r²SCAN run on Co3Fe [P4/mmm] finished: shear modulus = 108 GPa, Young's modulus = 275 GPa
GGA-PBE run on BaEuGd2O5 [Cmcm] finished: largest atomic moment = 6.72 μB, magnetisation = 0.54 T, size of the spin polarisation at Fermi level = 88 %, lead of parallel spins over the best other order = -18 meV per magnetic atom